Calculated properties

[r²SCAN] Ba9Nb2O8(PO4)4 [P-3m1]: density = 5.27 g/cm³, energy above competing phases = 30 meV/atom, cohesive energy = 6.03 eV/atom